{"compound": "melt-quenched amorphous Sn10Te90", "method": "r²SCAN+rVV10", "remark": "a learned potential made the glass; its conductivities tend to be high", "minimum thermal conductivity κ_min at 300 K from the Cahill model [W/(m·K)]": 0.22, "Cahill-Pohl minimum thermal conductivity at high temperature [W/(m·K)]": 0.22, "longitudinal speed of sound [km s⁻¹]": 2.16, "shear sound velocity [km s⁻¹]": 1.11}
{"compound": "melt-quenched amorphous Si42.86N57.14", "system": "F interstitial, arithmetic mean over sites", "method": "HSE06 hybrid DFT", "remark": "this method missed its lab check in oxides; a learned potential made the glass; only 2 of 6 sites gave a value", "vertical level position in the gap measured from E_V, charge change 0 to -1 [eV]": 1.92, "vertical transition level (0 → -1), depth below the conduction band minimum [eV]": 2.42}